In8P3NAs4 in R3m by PBE+D3(BJ) (remark: doubtful: it includes the strain energy of another functional's geometry) → enthalpy of formation -0.09 eV atom⁻¹
AgNa2SbO4 in P-6m2, #187 by PBE+D4 (remark: doubtful: it includes the strain energy of another functional's geometry) → enthalpy of formation -1.06 eV atom⁻¹
Ni2Pd2GeSi3 in Pm, #6 by PBE → enthalpy of formation -0.46 eV atom⁻¹
As4O4SeTe in C2/m, #12 by PBE+D3(BJ) → enthalpy of formation -0.52 eV atom⁻¹
AlSc6YN8 in Pm, #6 by SevenNet-l3i5 (machine-learned potential) → enthalpy of formation -1.75 eV atom⁻¹
PdCo3GeSi3 in Pm, #6 by PBEsol → enthalpy of formation -0.54 eV atom⁻¹
BaSrZr2S6 in P-6m2 by MACE-MPA-0 (machine-learned potential) → enthalpy of formation -1.69 eV atom⁻¹
SnCo6GeC2 in P4/mmm, #123 by PET-OMat-S (machine-learned potential) → enthalpy of formation 0.00 eV atom⁻¹